G0W0@ωB97X-D3(BJ)//ωB97X-D3(BJ) gives gaseous Hf(OMe) (name: methoxohafnium) (remark: not checked against measurements) a binding energy of the occupied level numbered 1 from the HOMO, degenerate sets counted once of 5.9 eV, a binding energy of the occupied level numbered 2 from the HOMO, degenerate sets counted once of 6.5 eV, a binding energy of the occupied level numbered 3 from the HOMO, degenerate sets counted once of 7.1 eV, a binding energy of the occupied level numbered 4 from the HOMO, degenerate sets counted once of 11.3 eV, a binding energy of the occupied level numbered 5 from the HOMO, degenerate sets counted once of 15.8 eV and a binding energy of the occupied level numbered 6 from the HOMO, degenerate sets counted once of 15.9 eV.
G0W0@ωB97X-D3(BJ)//ωB97X-D3(BJ) gives gaseous GaMe2(NHMe) (name: dimethyl(methylamido)gallium) a binding energy of the occupied level numbered 1 from the HOMO, degenerate sets counted once of 8.7 eV.
G0W0@ωB97X-D3(BJ)//ωB97X-D3(BJ) gives gaseous Al(NH2)3 (name: triamidoaluminium) a binding energy of the occupied level numbered 1 from the HOMO, degenerate sets counted once of 9.5 eV.
G0W0@ωB97X-D3(BJ)//ωB97X-D3(BJ) gives gaseous Co(acac)3 (name: tris(acetylacetonato)cobalt) (remark: not checked against measurements) a binding energy of the occupied level numbered 1 from the HOMO, degenerate sets counted once of 8.1 eV, a binding energy of the occupied level numbered 2 from the HOMO, degenerate sets counted once of 8.3 eV, a binding energy of the occupied level numbered 3 from the HOMO, degenerate sets counted once of 9.4 eV, a binding energy of the occupied level numbered 4 from the HOMO, degenerate sets counted once of 9.5 eV, a binding energy of the occupied level numbered 5 from the HOMO, degenerate sets counted once of 9.9 eV and a binding energy of the occupied level numbered 6 from the HOMO, degenerate sets counted once of 10.0 eV.
G0W0@ωB97X-D3(BJ)//ωB97X-D3(BJ) gives gaseous SnCl4 (name: tin tetrachloride) a binding energy of the occupied level numbered 1 from the HOMO, degenerate sets counted once of 12.4 eV.
G0W0@ωB97X-D3(BJ)//ωB97X-D3(BJ) gives gaseous Sn(O2CH)2 (name: bis(formato)tin) a binding energy of the occupied level numbered 1 from the HOMO, degenerate sets counted once of 9.8 eV.
G0W0@ωB97X-D3(BJ)//ωB97X-D3(BJ) gives gaseous Se(vinyl) (name: vinylselenium) (remark: not checked against measurements) a binding energy of the occupied level numbered 1 from the HOMO, degenerate sets counted once of 8.7 eV, a binding energy of the occupied level numbered 2 from the HOMO, degenerate sets counted once of 9.1 eV, a binding energy of the occupied level numbered 3 from the HOMO, degenerate sets counted once of 9.5 eV, a binding energy of the occupied level numbered 4 from the HOMO, degenerate sets counted once of 11.2 eV, a binding energy of the occupied level numbered 5 from the HOMO, degenerate sets counted once of 12.0 eV and a binding energy of the occupied level numbered 6 from the HOMO, degenerate sets counted once of 12.3 eV.
G0W0@ωB97X-D3(BJ)//ωB97X-D3(BJ) predicts that gaseous P(OEt)3 (name: triethoxyphosphine) has a binding energy of the occupied level numbered 1 from the HOMO, degenerate sets counted once of 9.1 eV, a binding energy of the occupied level numbered 2 from the HOMO, degenerate sets counted once of 10.6 eV, a binding energy of the occupied level numbered 3 from the HOMO, degenerate sets counted once of 11.0 eV, a binding energy of the occupied level numbered 4 from the HOMO, degenerate sets counted once of 11.3 eV, a binding energy of the occupied level numbered 5 from the HOMO, degenerate sets counted once of 11.8 eV and a binding energy of the occupied level numbered 6 from the HOMO, degenerate sets counted once of 12.2 eV.
G0W0@ωB97X-D3(BJ)//ωB97X-D3(BJ) predicts that gaseous SiMe2Ph (name: dimethyl(phenyl)silicon) (remark: not checked against measurements) has a binding energy of the occupied level numbered 1 from the HOMO, degenerate sets counted once of 7.2 eV, a binding energy of the occupied level numbered 2 from the HOMO, degenerate sets counted once of 9.2 eV, a binding energy of the occupied level numbered 3 from the HOMO, degenerate sets counted once of 9.5 eV, a binding energy of the occupied level numbered 4 from the HOMO, degenerate sets counted once of 10.7 eV, a binding energy of the occupied level numbered 5 from the HOMO, degenerate sets counted once of 11.1 eV and a binding energy of the occupied level numbered 6 from the HOMO, degenerate sets counted once of 12.2 eV.
G0W0@ωB97X-D3(BJ)//ωB97X-D3(BJ) gives gaseous Mo(CO)(PF3) (name: carbonyl(trifluorophosphine)molybdenum) (remark: not checked against measurements; a ground state's spin is unsure) a binding energy of the occupied level numbered 1 from the HOMO, degenerate sets counted once of 7.3 eV, a binding energy of the occupied level numbered 2 from the HOMO, degenerate sets counted once of 7.7 eV, a binding energy of the occupied level numbered 3 from the HOMO, degenerate sets counted once of 8.0 eV, a binding energy of the occupied level numbered 4 from the HOMO, degenerate sets counted once of 8.2 eV, a binding energy of the occupied level numbered 5 from the HOMO, degenerate sets counted once of 8.5 eV and a binding energy of the occupied level numbered 6 from the HOMO, degenerate sets counted once of 12.4 eV.
G0W0@ωB97X-D3(BJ)//ωB97X-D3(BJ) predicts that gaseous GeHF3 (name: trifluorogermane) has a binding energy of the occupied level numbered 1 from the HOMO, degenerate sets counted once of 14.7 eV, a binding energy of the occupied level numbered 2 from the HOMO, degenerate sets counted once of 15.5 eV, a binding energy of the occupied level numbered 3 from the HOMO, degenerate sets counted once of 16.1 eV, a binding energy of the occupied level numbered 4 from the HOMO, degenerate sets counted once of 17.3 eV and a binding energy of the occupied level numbered 5 from the HOMO, degenerate sets counted once of 17.5 eV.
G0W0@ωB97X-D3(BJ)//ωB97X-D3(BJ) gives gaseous SiF2(NH2) (name: amidodifluorosilicon) (remark: not checked against measurements) a binding energy of the occupied level numbered 1 from the HOMO, degenerate sets counted once of 9.1 eV, a binding energy of the occupied level numbered 2 from the HOMO, degenerate sets counted once of 11.3 eV, a binding energy of the occupied level numbered 3 from the HOMO, degenerate sets counted once of 12.0 eV, a binding energy of the occupied level numbered 4 from the HOMO, degenerate sets counted once of 15.4 eV, a binding energy of the occupied level numbered 5 from the HOMO, degenerate sets counted once of 15.5 eV and a binding energy of the occupied level numbered 6 from the HOMO, degenerate sets counted once of 15.8 eV.
G0W0@ωB97X-D3(BJ)//ωB97X-D3(BJ) predicts that gaseous Al(allyl) (name: (allyl)aluminium) has a binding energy of the occupied level numbered 1 from the HOMO, degenerate sets counted once of 8.2 eV.
G0W0@ωB97X-D3(BJ)//ωB97X-D3(BJ) gives gaseous Ti(MeCp)H3 (name: trihydrido(methylcyclopentadienyl)titanium) (remark: not checked against measurements) a binding energy of the occupied level numbered 1 from the HOMO, degenerate sets counted once of 9.5 eV, a binding energy of the occupied level numbered 2 from the HOMO, degenerate sets counted once of 10.1 eV, a binding energy of the occupied level numbered 3 from the HOMO, degenerate sets counted once of 10.4 eV, a binding energy of the occupied level numbered 4 from the HOMO, degenerate sets counted once of 13.0 eV, a binding energy of the occupied level numbered 5 from the HOMO, degenerate sets counted once of 13.4 eV and a binding energy of the occupied level numbered 6 from the HOMO, degenerate sets counted once of 13.7 eV.
G0W0@ωB97X-D3(BJ)//ωB97X-D3(BJ) predicts that gaseous AsO(OH)2 (name: dihydroxooxoarsenic) (remark: not checked against measurements) has a binding energy of the occupied level numbered 1 from the HOMO, degenerate sets counted once of 10.5 eV, a binding energy of the occupied level numbered 2 from the HOMO, degenerate sets counted once of 11.3 eV, a binding energy of the occupied level numbered 3 from the HOMO, degenerate sets counted once of 11.5 eV, a binding energy of the occupied level numbered 4 from the HOMO, degenerate sets counted once of 11.9 eV, a binding energy of the occupied level numbered 5 from the HOMO, degenerate sets counted once of 12.2 eV and a binding energy of the occupied level numbered 6 from the HOMO, degenerate sets counted once of 12.9 eV.
G0W0@ωB97X-D3(BJ)//ωB97X-D3(BJ) predicts that gaseous WO3 (name: tungsten trioxide) (remark: not checked against measurements) has a binding energy of the occupied level numbered 1 from the HOMO, degenerate sets counted once of 11.4 eV, a binding energy of the occupied level numbered 2 from the HOMO, degenerate sets counted once of 11.6 eV, a binding energy of the occupied level numbered 3 from the HOMO, degenerate sets counted once of 12.3 eV, a binding energy of the occupied level numbered 4 from the HOMO, degenerate sets counted once of 14.0 eV, a binding energy of the occupied level numbered 5 from the HOMO, degenerate sets counted once of 14.7 eV and a binding energy of the occupied level numbered 6 from the HOMO, degenerate sets counted once of 28.3 eV.
G0W0@ωB97X-D3(BJ)//ωB97X-D3(BJ) predicts that gaseous PO(OMe) (name: methoxooxophosphorus) has a binding energy of the occupied level numbered 1 from the HOMO, degenerate sets counted once of 11.0 eV, a binding energy of the occupied level numbered 2 from the HOMO, degenerate sets counted once of 12.0 eV, a binding energy of the occupied level numbered 3 from the HOMO, degenerate sets counted once of 12.5 eV, a binding energy of the occupied level numbered 4 from the HOMO, degenerate sets counted once of 13.6 eV, a binding energy of the occupied level numbered 5 from the HOMO, degenerate sets counted once of 15.8 eV and a binding energy of the occupied level numbered 6 from the HOMO, degenerate sets counted once of 16.7 eV.
G0W0@ωB97X-D3(BJ)//ωB97X-D3(BJ) predicts that gaseous ScOBr (name: bromooxoscandium) (remark: not checked against measurements) has a binding energy of the occupied level numbered 1 from the HOMO, degenerate sets counted once of 10.0 eV, a binding energy of the occupied level numbered 2 from the HOMO, degenerate sets counted once of 10.3 eV, a binding energy of the occupied level numbered 3 from the HOMO, degenerate sets counted once of 10.6 eV, a binding energy of the occupied level numbered 4 from the HOMO, degenerate sets counted once of 11.0 eV, a binding energy of the occupied level numbered 5 from the HOMO, degenerate sets counted once of 11.5 eV and a binding energy of the occupied level numbered 6 from the HOMO, degenerate sets counted once of 22.6 eV.
G0W0@ωB97X-D3(BJ)//ωB97X-D3(BJ) predicts that gaseous Mo(iPrCp)2 (name: bis(isopropylcyclopentadienyl)molybdenum) (remark: not checked against measurements) has a binding energy of the occupied level numbered 1 from the HOMO, degenerate sets counted once of 5.6 eV, a binding energy of the occupied level numbered 2 from the HOMO, degenerate sets counted once of 6.4 eV, a binding energy of the occupied level numbered 3 from the HOMO, degenerate sets counted once of 6.6 eV, a binding energy of the occupied level numbered 4 from the HOMO, degenerate sets counted once of 6.7 eV, a binding energy of the occupied level numbered 5 from the HOMO, degenerate sets counted once of 8.1 eV and a binding energy of the occupied level numbered 6 from the HOMO, degenerate sets counted once of 8.3 eV.
G0W0@ωB97X-D3(BJ)//ωB97X-D3(BJ) gives gaseous PdCp (name: (cyclopentadienyl)palladium) (remark: not checked against measurements; a structure keeps a stray imaginary mode) a binding energy of the occupied level numbered 1 from the HOMO, degenerate sets counted once of 6.8 eV, a binding energy of the occupied level numbered 2 from the HOMO, degenerate sets counted once of 7.1 eV, a binding energy of the occupied level numbered 3 from the HOMO, degenerate sets counted once of 7.2 eV, a binding energy of the occupied level numbered 4 from the HOMO, degenerate sets counted once of 8.7 eV, a binding energy of the occupied level numbered 5 from the HOMO, degenerate sets counted once of 9.0 eV and a binding energy of the occupied level numbered 6 from the HOMO, degenerate sets counted once of 9.2 eV.
G0W0@ωB97X-D3(BJ)//ωB97X-D3(BJ) predicts that gaseous AuCl(CO) (name: carbonylchlorogold) (remark: not checked against measurements) has a binding energy of the occupied level numbered 1 from the HOMO, degenerate sets counted once of 10.5 eV, a binding energy of the occupied level numbered 2 from the HOMO, degenerate sets counted once of 11.1 eV, a binding energy of the occupied level numbered 3 from the HOMO, degenerate sets counted once of 12.5 eV, a binding energy of the occupied level numbered 4 from the HOMO, degenerate sets counted once of 12.8 eV, a binding energy of the occupied level numbered 5 from the HOMO, degenerate sets counted once of 13.5 eV and a binding energy of the occupied level numbered 6 from the HOMO, degenerate sets counted once of 18.0 eV.
G0W0@ωB97X-D3(BJ)//ωB97X-D3(BJ) predicts that gaseous V(CF3)Cl3 (name: trichloro(trifluoromethyl)vanadium) (remark: not checked against measurements) has a binding energy of the occupied level numbered 1 from the HOMO, degenerate sets counted once of 10.2 eV, a binding energy of the occupied level numbered 2 from the HOMO, degenerate sets counted once of 11.8 eV, a binding energy of the occupied level numbered 3 from the HOMO, degenerate sets counted once of 12.1 eV, a binding energy of the occupied level numbered 4 from the HOMO, degenerate sets counted once of 12.6 eV, a binding energy of the occupied level numbered 5 from the HOMO, degenerate sets counted once of 12.9 eV and a binding energy of the occupied level numbered 6 from the HOMO, degenerate sets counted once of 13.1 eV.
G0W0@ωB97X-D3(BJ)//ωB97X-D3(BJ) predicts that gaseous SeO2Br (name: bromodioxoselenium) (remark: not checked against measurements) has a binding energy of the occupied level numbered 1 from the HOMO, degenerate sets counted once of 11.1 eV, a binding energy of the occupied level numbered 2 from the HOMO, degenerate sets counted once of 11.7 eV, a binding energy of the occupied level numbered 3 from the HOMO, degenerate sets counted once of 11.8 eV, a binding energy of the occupied level numbered 4 from the HOMO, degenerate sets counted once of 11.8 eV, a binding energy of the occupied level numbered 5 from the HOMO, degenerate sets counted once of 12.0 eV and a binding energy of the occupied level numbered 6 from the HOMO, degenerate sets counted once of 12.2 eV.
G0W0@ωB97X-D3(BJ)//ωB97X-D3(BJ) gives gaseous WO(NH2)2 (name: diamidooxotungsten) (remark: not checked against measurements) a binding energy of the occupied level numbered 1 from the HOMO, degenerate sets counted once of 6.9 eV, a binding energy of the occupied level numbered 2 from the HOMO, degenerate sets counted once of 10.5 eV, a binding energy of the occupied level numbered 3 from the HOMO, degenerate sets counted once of 11.3 eV, a binding energy of the occupied level numbered 4 from the HOMO, degenerate sets counted once of 11.9 eV, a binding energy of the occupied level numbered 5 from the HOMO, degenerate sets counted once of 12.4 eV and a binding energy of the occupied level numbered 6 from the HOMO, degenerate sets counted once of 12.7 eV.
G0W0@ωB97X-D3(BJ)//ωB97X-D3(BJ) gives gaseous Rh(allyl)2 (name: bis(allyl)rhodium) (remark: not checked against measurements) a binding energy of the occupied level numbered 1 from the HOMO, degenerate sets counted once of 7.4 eV, a binding energy of the occupied level numbered 2 from the HOMO, degenerate sets counted once of 7.6 eV, a binding energy of the occupied level numbered 3 from the HOMO, degenerate sets counted once of 8.0 eV, a binding energy of the occupied level numbered 4 from the HOMO, degenerate sets counted once of 8.3 eV, a binding energy of the occupied level numbered 5 from the HOMO, degenerate sets counted once of 8.3 eV and a binding energy of the occupied level numbered 6 from the HOMO, degenerate sets counted once of 8.8 eV.
G0W0@ωB97X-D3(BJ)//ωB97X-D3(BJ) predicts that gaseous Si3H8 (name: trisilane) has a binding energy of the occupied level numbered 1 from the HOMO, degenerate sets counted once of 10.2 eV, a binding energy of the occupied level numbered 2 from the HOMO, degenerate sets counted once of 11.1 eV, a binding energy of the occupied level numbered 3 from the HOMO, degenerate sets counted once of 12.2 eV, a binding energy of the occupied level numbered 4 from the HOMO, degenerate sets counted once of 12.6 eV, a binding energy of the occupied level numbered 5 from the HOMO, degenerate sets counted once of 12.9 eV and a binding energy of the occupied level numbered 6 from the HOMO, degenerate sets counted once of 13.2 eV.
G0W0@ωB97X-D3(BJ)//ωB97X-D3(BJ) predicts that gaseous CH2F2 (name: difluoromethane) has a binding energy of the occupied level numbered 1 from the HOMO, degenerate sets counted once of 13.5 eV, a binding energy of the occupied level numbered 2 from the HOMO, degenerate sets counted once of 15.2 eV, a binding energy of the occupied level numbered 3 from the HOMO, degenerate sets counted once of 15.5 eV, a binding energy of the occupied level numbered 4 from the HOMO, degenerate sets counted once of 15.9 eV, a binding energy of the occupied level numbered 5 from the HOMO, degenerate sets counted once of 19.0 eV and a binding energy of the occupied level numbered 6 from the HOMO, degenerate sets counted once of 19.2 eV.
G0W0@ωB97X-D3(BJ)//ωB97X-D3(BJ) predicts that gaseous BH2(OiPr) (name: isopropoxyborane) has a binding energy of the occupied level numbered 1 from the HOMO, degenerate sets counted once of 11.4 eV, a binding energy of the occupied level numbered 2 from the HOMO, degenerate sets counted once of 11.7 eV, a binding energy of the occupied level numbered 3 from the HOMO, degenerate sets counted once of 12.3 eV, a binding energy of the occupied level numbered 4 from the HOMO, degenerate sets counted once of 13.3 eV, a binding energy of the occupied level numbered 5 from the HOMO, degenerate sets counted once of 13.9 eV and a binding energy of the occupied level numbered 6 from the HOMO, degenerate sets counted once of 14.2 eV.
G0W0@ωB97X-D3(BJ)//ωB97X-D3(BJ) gives gaseous SeO2Br2 (name: dibromodioxoselenium) a binding energy of the occupied level numbered 1 from the HOMO, degenerate sets counted once of 11.7 eV, a binding energy of the occupied level numbered 2 from the HOMO, degenerate sets counted once of 11.7 eV, a binding energy of the occupied level numbered 3 from the HOMO, degenerate sets counted once of 11.7 eV, a binding energy of the occupied level numbered 4 from the HOMO, degenerate sets counted once of 12.1 eV, a binding energy of the occupied level numbered 5 from the HOMO, degenerate sets counted once of 12.4 eV and a binding energy of the occupied level numbered 6 from the HOMO, degenerate sets counted once of 12.8 eV.
G0W0@ωB97X-D3(BJ)//ωB97X-D3(BJ) gives gaseous BMe2(hfac) (name: (hexafluoroacetylacetonato)dimethylborane) a binding energy of the occupied level numbered 1 from the HOMO, degenerate sets counted once of 10.1 eV, a binding energy of the occupied level numbered 2 from the HOMO, degenerate sets counted once of 11.7 eV, a binding energy of the occupied level numbered 3 from the HOMO, degenerate sets counted once of 12.3 eV, a binding energy of the occupied level numbered 4 from the HOMO, degenerate sets counted once of 12.3 eV, a binding energy of the occupied level numbered 5 from the HOMO, degenerate sets counted once of 13.4 eV and a binding energy of the occupied level numbered 6 from the HOMO, degenerate sets counted once of 13.8 eV.
G0W0@ωB97X-D3(BJ)//ωB97X-D3(BJ) predicts that gaseous Mo(NH2)2 (name: diamidomolybdenum) (remark: not checked against measurements) has a binding energy of the occupied level numbered 1 from the HOMO, degenerate sets counted once of 7.3 eV, a binding energy of the occupied level numbered 2 from the HOMO, degenerate sets counted once of 8.1 eV, a binding energy of the occupied level numbered 3 from the HOMO, degenerate sets counted once of 8.2 eV, a binding energy of the occupied level numbered 4 from the HOMO, degenerate sets counted once of 8.5 eV, a binding energy of the occupied level numbered 5 from the HOMO, degenerate sets counted once of 9.4 eV and a binding energy of the occupied level numbered 6 from the HOMO, degenerate sets counted once of 9.8 eV.
G0W0@ωB97X-D3(BJ)//ωB97X-D3(BJ) predicts that gaseous BH2 (name: boron dihydride) (remark: not checked against measurements) has a binding energy of the occupied level numbered 1 from the HOMO, degenerate sets counted once of 9.1 eV, a binding energy of the occupied level numbered 2 from the HOMO, degenerate sets counted once of 13.8 eV, a binding energy of the occupied level numbered 3 from the HOMO, degenerate sets counted once of 14.2 eV, a binding energy of the occupied level numbered 4 from the HOMO, degenerate sets counted once of 17.2 eV and a binding energy of the occupied level numbered 5 from the HOMO, degenerate sets counted once of 18.0 eV.